Computed values

CoCr2Ge in #123 by HSE => computed band gap 0.00 eV